Calculations on Np2 O6 Sc1 (Immm, orthorhombic) with r2SCAN meta-GGA yield a density of 9.31 g/cm³, an energy above competing phases of 41 meV/atom and a cohesive energy of 6.86 eV/atom.
With r2SCAN+U, we obtain for MgMnTiO4 (Imma) a density of 4.07 g/cm³ and an energy above competing phases of 5 meV/atom.
Calculations on RbNaS (P4/nmm) with GGA-PBE yield a density of 2.72 g/cm³, an energy above competing phases of -23 meV/atom and a cohesive energy of 2.71 eV/atom.
Calculations on Br1 Cl1 Ge2 H6 (Pmc2_1, orthorhombic) with r2SCAN+D4 yield a density of 2.61 g/cm³ and an energy above competing phases of 46 meV/atom.
With r2SCAN+U, we obtain for BaYCo4O7 (Cm) a density of 5.38 g/cm³.
With r2SCAN meta-GGA, we obtain for As1 H1 Sr1 Zn1 (P3m1, trigonal) a density of 5.12 g/cm³, an energy above competing phases of -93 meV/atom and a cohesive energy of 2.97 eV/atom.
With r2SCAN+U+rVV10, we obtain for Cl10 Cr3 Rb4 (P-1, triclinic) a density of 3.06 g/cm³ and an energy above competing phases of 22 meV/atom.
With r2SCAN+rVV10, we obtain for Hf5Sn2Te2Se10 (Pm) a density of 6.90 g/cm³, an energy above competing phases of 61 meV/atom and a cohesive energy of 5.03 eV/atom.
Calculations on NaFeCl4 (Cmcm) with r2SCAN+rVV10 yield a density of 2.34 g/cm³, an energy above competing phases of 5 meV/atom and a cohesive energy of 3.37 eV/atom.
Calculations on Ba3 Er4 O9 (R3, rhombohedral) with GGA-PBE yield a density of 7.53 g/cm³ and an energy above competing phases of -4 meV/atom.
Calculations on La5 Mg1 Pd1 Si3 (Imm2, orthorhombic) (nonmagnetic calculation) with r2SCAN meta-GGA yield a density of 5.60 g/cm³, a cohesive energy of 4.62 eV/atom and a states at Fermi level of 0.683 per eV per atom.
Calculations on Mn1 Ni1 O3 (R3c, rhombohedral) with r2SCAN+U yield a density of 5.72 g/cm³.